Calculated properties

Formula & Symmetry & System & measured & Functional & Remark & Result \\
\hline
FeLiI$_{4}$ & P2/m & spin polarisation off & - & r2SCAN+rVV10 & - & density of states N(E) averaged over approximately E$_{F}$ ± 0.4 eV 1.187 states/eV per atom; energy relative to the ferromagnetically initialized state 1296 meV per Fe atom \\
Co$_{2}$Fe$_{2}$Si & R$\bar{3}$m & - & - & hybrid DFT (HSE06) & - & calculated energy band gap 0.00 eV \\
OsK$_{3}$S$_{4}$ & I4/mmm & - & - & DFT (LDA) & - & calculated energy band gap 0.00 eV \\
KHSeO$_{3}$ & P$\bar{1}$ & - & KHSeO3 (phase not stated): formation enthalpy -773.49 kJ/mol, or -1.3361 eV/atom (polycrystal, 298.15 K, solution calorimetry) & SCAN & doubtful: it includes the strain energy of another functional's geometry & enthalpy of formation -1.36 eV per atom \\
CdPb$_{6}$STe$_{6}$ & R3m & - & - & DFT (r2SCAN) & - & unit-cell edge length a 4.519 angstrom; lattice parameter c 77.36 angstrom; density 7.839 g cm⁻³; mean distance to the closest neighbouring atom 3.166 angstrom; shortest Cd–X distance (X in the first shell) 3.082 angstrom; largest Cd–ligand distance in the first coordination shell 3.086 angstrom \\
WMoV$_{4}$Ti$_{2}$Si$_{4}$ & Cm & - & - & hybrid DFT (HSE06) & - & enthalpy of formation -0.30 eV per atom \\
Ti2Pd2InSb & Ama2 & at 2.5 GPa & - & DFT-PBEsol & - & volume 18.9 Å³ per atom \\
Zr$_{4}$ZnC$_{2}$Bi & P$\bar{6}$m2 & +2% isotropic strain within the (10$\bar{1}$0) plane & - & MS0 & - & density of states N(E) averaged over approximately E$_{F}$ ± 0.2 eV 0.544 states/eV per atom \\
AlMn$_{3}$ & P6$_{3}$/mmc & in the unit cell of Mn$_{3}$Ga & - & MS-PBEl & - & density of states N(E) averaged over approximately E$_{F}$ ± 0.2 eV 0.865 states/eV per atom; spin polarization near the Fermi level 0.00 %; maximum spin magnetic moment on a single atom 1.853 μ_B \\
PtSnO$_{4}$ & I4$_{1}$md & - & - & B3PW91 & - & calculated energy band gap 2.87 eV \\
InCoPd$_{2}$ & P4/mmm & - & - & DFT-PBEsol & - & v$_{L}$ (polycrystal) 4.735 km/s; v$_{t}$ (polycrystal) 2.307 km/s; Debye temperature from elastic constants 314.1 K \\
Sc2Rh6B & Fm-3m & - & - & PET-MAD-S 1.6 (machine-learned potential) & - & enthalpy of formation -0.82 eV per atom \\
Co2B & I4/mcm & +1% uniaxial strain along [110], other dimensions held & unstrained Co2B (I4/mcm): band gap 0 eV (a metal, no gap) & hybrid DFT (HSE06) & - & calculated energy band gap 0.00 eV \\
SnSi$_{5}$ & C222 & - & - & DFT-PBEsol & doubtful: the gap is so narrow that the bands may be inverted & electron effective mass 0.28 m₀ \\
Al$_{3}$GaBP$_{5}$ & R3m & -0.5% isotropic strain within the (10$\bar{1}$0) plane & - & DFT-PBEsol & - & electron effective mass 0.22 m₀ \\
BiCo$_{2}$O$_{6}$ & P$\bar{3}$1m & - & - & DFT-PBEsol & - & volume 10.7 Å³ per atom \\
orthorhombic IrCr2SbO8 & Cmmm & +0.75% uniaxial strain along [001] & - & DFT-PBEsol & - & density of states N(E) averaged over approximately E$_{F}$ ± 0.4 eV 0.272 states/eV per atom; spin polarization near the Fermi level 78.01 %; maximum spin magnetic moment on a single atom 2.317 μ_B; strain energy 0.624 meV per atom; uniaxial stress σ (positive in tension) 2.815 GPa \\
CrVMoN3 & P3m1 & - & - & DFT-PBEsol & doubtful & volume 8.9 Å³ per atom \\
Zn$_{7}$Pd & Fm$\bar{3}$m & - & - & WC & - & density of states N(E) averaged over approximately E$_{F}$ ± 0.2 eV 0.249 states/eV per atom \\
FeCdC$_{2}$O$_{6}$ & R$\bar{3}$ & spin polarisation off & - & hybrid DFT (HSE06) & doubtful: it includes the strain energy of another functional's geometry & energy relative to the ferromagnetically initialized state 1595 meV per Fe atom \\
WCa$_{2}$SrN$_{4}$ & Pmn2$_{1}$ & - & - & DFT (r2SCAN) & - & median energy of optical excitations 6.534 eV \\
Zn$_{3}$Co$_{2}$Mn & Cmmm & +0.5% isotropic strain within the (001) plane & - & MACE-MPA-0 (machine-learned potential) & - & volume 12.8 Å³ per atom \\
AlAgCo$_{2}$ & P4/mmm & - & - & DFT-PBEsol & - & net spin moment 0.52 μB per atom \\
Al$_{8}$Rh$_{5}$Ir & P2/m & -0.75% isotropic strain within the (001) plane & - & DFT (r2SCAN) & - & calculated energy band gap 0.00 eV \\